When BiScWO6 [P-31c] is calculated with r2SCAN shifted to the HSE06 gap, the long-wavelength index of refraction is 2.36, the high-frequency dielectric constant is 5.55, the real refractive index (589 nm) is 2.48, the birefringence in the long-wavelength limit is 0.026, the birefringence value (Δn) at λ = 589 nm is 0.014 and the threshold energy for direct absorption of 1 per micrometer is 3.20 eV.
When tetragonal NH4I is calculated with r2SCAN + SOC, the SOC-induced valence-band spin splitting is 0.00 meV, the valence-band linear Rashba/Dresselhaus spin-splitting coefficient is 0.00 eV Å, the conduction-electron spin splitting is 0.00 meV and the spin-splitting strength α in the conduction band is 0.00 eV Å.